Simulation summary

Crystal; Symmetry; Case; Theory; Remark; Conduction-band effective mass [mₑ]
Si₂GeO₆; C2; +2.25% biaxial strain in the (001) plane; DFT-PBEsol; -; 0.53
GaLuO₃; P6₃/mmc; -; DFT-PBE; -; 0.31
AlGaO₃; Cm; +1% biaxial strain in the (001) plane, other dimensions held; DFT-PBE; -; 0.30
CsGeI2Br; Pmmm; +2% uniaxial strain along [100], other dimensions held; DFT-PBEsol; -; 0.19
ordered MoSe₁.₇₅Te₀.₂₅; Cm; +1% uniaxial strain along [001]; rev-vdW-DF2; doubtful; 0.58
AlGa4BN6; P3m1; -; DFT (LDA); -; 0.28
LuYO₃; R32; +2% biaxial strain in the (11-20) plane; SCAN; -; 0.42
ordered Si₀.₅Sn₀.₅; P6₃mc; -; DFT (r2SCAN); -; 0.13
Be2YN2Cl; P-6m2; +1.6% biaxial strain in the (0001) plane; DFT (LDA); -; 1.08
MgZnSn2O6; Pm; +1.5% uniaxial strain along [010]; DFT-PBEsol; -; 0.15
SnAl₂SrO₆; R32; -; DFT-PBE; -; 0.25
TlO4I; F-43m; -; DFT-PBE; doubtful; 1.46
thorianite (ThO₂); -; -; PBEsol+D3(BJ)-ATM; -; 1.47
ordered Sc₀.₂₅In₀.₂₅Al₀.₅N; P3m1; -; DFT (r2SCAN); -; 0.31
ordered W₀.₂₅Mo₀.₇₅S₂; Pmm2; -; GLLB-SC; doubtful; 0.75
B6N5P; P-62m; -; GFN1-xTB (tight binding); -; 0.49